Within PBEsol+DMFT, HfZrMoGa (P4mm) is found to have a largest lasting moment of a d shell in the paramagnet of 0.088 μB, a largest instantaneous moment of a d shell of 1.699 μB and a mass enhancement of the quasiparticles of 1.050. Sc6AlFeO2 (Fm-3m) was studied in PBEsol+DMFT, where its largest lasting moment of a d shell in the paramagnet equals 2.477 μB and its largest instantaneous moment of a d shell equals 2.722 μB. Within PBEsol+DMFT, MnPd3 (R-3m) is found to have a largest lasting moment of a d shell in the paramagnet of 4.110 μB and a largest instantaneous moment of a d shell of 4.190 μB. FeIr3 (I4/mmm) was studied in PBEsol+DMFT, where its largest lasting moment of a d shell in the paramagnet equals 1.532 μB, its largest instantaneous moment of a d shell equals 2.294 μB and its mass enhancement of the quasiparticles equals 2.088. CV2 (P-3m1) was studied in PBEsol+DMFT, where its largest lasting moment of a d shell in the paramagnet equals 0.092 μB, its largest instantaneous moment of a d shell equals 1.767 μB and its mass enhancement of the quasiparticles equals 1.201. Within PBEsol+DMFT, TiTa2W3 (Cmm2) is found to have a largest lasting moment of a d shell in the paramagnet of 0.244 μB, a largest instantaneous moment of a d shell of 1.647 μB and a mass enhancement of the quasiparticles of 1.087. ScPdBi (F-43m) (on the lattice of LaPdBi) was studied in PBEsol+DMFT, where its largest lasting moment of a d shell in the paramagnet equals 0.000 μB, its largest instantaneous moment of a d shell equals 0.682 μB and its mass enhancement of the quasiparticles equals 1.001. Within PBEsol+DMFT, TaNbAsP (Imm2) is found to have a largest lasting moment of a d shell in the paramagnet of 0.000 μB, a largest instantaneous moment of a d shell of 1.719 μB and a mass enhancement of the quasiparticles of 1.044.